At the PBEsol ΔSCF on r²SCAN+rVV10 geometries level, an Al atom (bonded to 3 C, and to N of the surface) of intact adsorbed AlMe3 on AlN(10-10), with one NH2 on each top Al and one H on each top N (coverage 1.08 per nm²) (remark: its lab check passed, but had no case like this; its calibration, in a metal, may not carry over) shows a core-level Al 2p3/2 binding energy (from the vacuum level of the adsorbate-free surface, calibrated to one measured line) of 76.15 eV.

According to HSE06 ΔSCF on r²SCAN+rVV10 geometries, a surface Al atom (bonded to 3 O, and to Cl of the adsorbate; 0.3 Å above the adsorbate-free surface's top heavy atom) beside intact adsorbed WOCl4 on clean α-Al2O3(0001) (surface coverage 0.73 nm⁻²) (remark: its lab check passed, but had no case like this; partly dissociated, with a bond stretched by over 18%; its calibration, in a metal, may not carry over; at best metastable, as a reacted form is lower; a bond of the surface opens) has a core-level Al 2p3/2 binding energy (from the vacuum level of the adsorbate-free surface, calibrated to one measured line) of 78.83 eV.